wurtzite GaN in P63mc, scandium atom occupying a gallium lattice site paired with a cadmium atom occupying a gallium lattice site, charge 0, spin 1/2, about Cs symmetry, nucleus: Ga with 4 N at 1.94 to 1.95 Å, 4.37 Å from the atom with the most spin, mean of 2 alike by r2SCAN on HSE06 geometries (remark: the isotropic part lacks core polarization; in a test radical the isotropic part was over 25% off the all-electron value) → isotropic ⁶⁹Ga hyperfine coupling a -14.3 MHz, axial ⁶⁹Ga hyperfine coupling b (A∥ = a + 2b) 0.74 MHz
β-Ga2O3, vacant oxygen site paired with a calcium atom occupying a gallium lattice site, charge +3, spin 1, on the Ga site with 4 O at a mean 1.84 Å and the O site with 3 Ga at a mean 1.91 Å, about C1 symmetry, nucleus: Ga with 4 O at 1.81 to 1.91 Å, 1.91 Å from the atom with the most spin, mean of 2 alike by r2SCAN on HSE06 geometries (remark: the isotropic part lacks core polarization; in a test radical the isotropic part was over 25% off the all-electron value) → isotropic ⁶⁹Ga hyperfine coupling a -37.8 MHz, axial ⁶⁹Ga hyperfine coupling b (A∥ = a + 2b) -0.68 MHz